1. interstitial H at the Σ9 (114)[1-10] symmetric tilt grain boundary in bcc Mo, one H atom per 0.21 nm² of boundary, pulled along its normal at 0 K with the lateral lattice held, 36-site bicrystal 4.5 Å across at its narrowest with boundaries 14 Å apart, strain counted from the clean bicrystal's length, tension positive: r2SCAN meta-GGA normal stress σ_n (ε = 0%) -1.5 GPa, normal stress σ_n (ε = 3%) 8.9 GPa, normal stress σ_n (ε = 6%) 17.4 GPa, normal stress σ_n (ε = 9%) 23.7 GPa, normal stress σ_n (ε = 12%) 27.7 GPa, normal stress σ_n (ε = 13.5%) 27.8 GPa
2. the Σ9 (114)[1-10] symmetric tilt grain boundary in bcc W, pulled along its normal at 0 K with the lateral lattice held, 34-site bicrystal 4.5 Å across at its narrowest with boundaries 13 Å apart, 520 eV cutoff, strain counted from the clean bicrystal's length, tension positive: GGA-PBEsol normal stress σ_n (ε = 14.25%) 35.9 GPa
3. Te substituting for Cu at the Σ5 (310)[001] symmetric tilt grain boundary in fcc Cu, one Te atom per 0.20 nm² of boundary, pulled along its normal at 0 K with the lateral lattice held, 40-site bicrystal 3.6 Å across at its narrowest with boundaries 12 Å apart, strain counted from the clean bicrystal's length, tension positive: r2SCAN meta-GGA (remark: not fully relaxed) normal stress σ_n (ε = 15.75%) 7.1 GPa, normal stress σ_n (ε = 16.5%) 7.0 GPa, normal stress σ_n (ε = 18%) 6.6 GPa
4. Σ5 (210)[001] symmetric tilt grain boundary in fcc Al, tension ⊥ GB, T = 0 K, fixed lateral cell, 32-site bicrystal, min. width 4.0 Å, GB–GB distance 15 Å, E_cut 450 eV, ε vs. clean bicrystal length, tension > 0: RPBE normal stress σ_n (ε = 18%) 8.8 GPa, normal stress σ_n (ε = 21%) 9.1 GPa, normal stress σ_n (ε = 22.5%) 9.4 GPa, normal stress σ_n (ε = 23.25%) 9.5 GPa
5. perfect crystal of CsCl-type IrAl, minimal cell that admits no slip, under tension along the (111) plane normal at 0 K, no transverse strain or shear, positive stress means tension: RPBE normal stress σ_n (ε = 18%) 29.0 GPa, normal stress σ_n (ε = 21%) 29.8 GPa, normal stress σ_n (ε = 24%) 30.4 GPa, normal stress σ_n (ε = 27%) 30.7 GPa, normal stress σ_n (ε = 30%) 30.7 GPa, normal stress σ_n (ε = 30.75%) 30.7 GPa
6. Σ3 (111)[1-10] symmetric tilt grain boundary in fcc Ir, tension ⊥ GB, T = 0 K, fixed lateral cell, 12-site bicrystal, min. width 2.7 Å, GB–GB distance 13 Å, E_cut 450 eV, ε vs. clean bicrystal length, tension > 0: r2SCAN meta-GGA normal stress σ_n (ε = 0%) 0.2 GPa, normal stress σ_n (ε = 3%) 18.8 GPa, normal stress σ_n (ε = 6%) 32.4 GPa, normal stress σ_n (ε = 9%) 42.0 GPa, normal stress σ_n (ε = 12%) 47.9 GPa
7. Σ5 (310)[001] symmetric tilt grain boundary in fcc Ag, tension ⊥ GB, T = 0 K, fixed lateral cell, 40-site bicrystal, min. width 4.1 Å, GB–GB distance 13 Å, E_cut 450 eV, ε vs. clean bicrystal length, tension > 0: RPBE normal stress σ_n (ε = 0%) 0.4 GPa, normal stress σ_n (ε = 3%) 2.4 GPa, normal stress σ_n (ε = 6%) 3.9 GPa, normal stress σ_n (ε = 9%) 5.4 GPa, normal stress σ_n (ε = 12%) 6.0 GPa, normal stress σ_n (ε = 12.75%) 6.0 GPa